Simulation summary

When Se vacancy in trigonal Se (space group P3121) (in the growth that favours it most) is calculated with r2SCAN+rVV10 with HSE06 band edges (remark: From another starting structure this defect rearranged the whole cell, so a lower form exists, its energies are upper limits, and its levels may be wrong), the formation energy with Fermi level in mid gap is 1.10 eV.